compound; case; functional; remark; initial-state O 1s binding-energy shift (relative to its element's mean in the defect-free film) [eV]; initial-state O 1s binding-energy shift (relative to the same atom without the defect) [eV]
amorphous InGaZnO4 of low density (5.24 g/cm³); "O atom (bonded to 2 In and 2 Zn; to 1 In and 2 Zn without the defect; 3.43 Å from the defect) at interstitial H (charge -1; as a hydroxyl; nearest metals Zn at 2.4 Å, Zn at 2.5 Å, Zn at 2.6 Å, In at 3.1 Å and Ga at 3.3 Å)"; r2SCAN; "not checked against measurements; a learned potential made the glass; metals trap two of the electrons, and in HSE06 such forms are almost never as stable as charge +1; includes a lasting rearrangement of the glass; without the cell's charged background, about 0.2 eV higher per unit of positive charge; with the core hole its sign may differ"; 0.14; 0.71